Cs3RbAu2HCl in Pm; HISS; mean electron effective mass: 0.55 m_e
ordered ZrS1.5Se0.5 in Pm; r²SCAN+rVV10; mean electron effective mass: 0.62 m_e
YCuSe2 in R-3m; r2SCAN meta-GGA; mean electron effective mass: 0.66 m_e
SrGe2Te3 in P-3m1; MS0; mean electron effective mass: 0.19 m_e
K2VMnF6 in Fm-3m; PBEsol+U; mean electron effective mass: 0.53 m_e
potassium azide in R-3m; DFT (PBEsol); mean electron effective mass: 1.09 m_e
LiSrAs in P63/mmc; DFT (PBEsol); mean electron effective mass: 0.40 m_e
ordered AlP0.6Sb0.4 in Imm2; DFT (PBEsol) (remark: doubtful: the gap is so narrow that the bands may be inverted); mean electron effective mass: 0.33 m_e
LiMgInO3 in Imm2; DFT (PBEsol); mean electron effective mass: 0.31 m_e
Mg3ZnSe2Te2 in C2; LDA+U; mean electron effective mass: 0.15 m_e
MnPd2O6 in P-31m; optB86b-vdW+U; mean electron effective mass: 1.16 m_e
magnesium hexafluorostannate in Fm-3m; optB88-vdW; mean electron effective mass: 0.59 m_e